Simulation summary

We ran HSE06 on a (100)-oriented Cu2 Ge1 S1 Se2 surface (Cmc21, No. 36) (5.8 Å thick film) and found that its VBM depth below vacuum is 5.84 eV.
We ran EV93 on the (101) surface of YSeF (P4/nmm) (10.1 Å film) and found that its VBM depth below vacuum is 4.12 eV.
When a (11-20)-oriented Ga2 In3 P4 Sb1 surface (R3m, No. 160) (6.2 Å thick film) is calculated with PBEsol, the VBM depth below vacuum is 5.16 eV.
We ran TASK on a (100)-oriented Ag2 Al2 S1 Se3 surface (C2, No. 5) (16.3 Å thick film) and found that its VBM depth below vacuum is 6.60 eV.